First-principles data

crystal & space group & theory & total magnetic moment per atom [μ_B/atom] \\
\hline
Y$_3$Ir$_2$In$_3$ & P$\bar{6}$2m & r²SCAN & 0.0 \\
BaRhIn$_6$ & P4/mmm & r²SCAN & 0.0 \\
CrPd$_{23}$Sb$_{12}$Te$_{12}$ & R3 & r²SCAN & 0.1 \\
W5Mo & Cmmm & r²SCAN & 0.0 \\